Simulation summary

- CoAg2CuSn4 (No. 156): HISS computed energy band gap 0.0 eV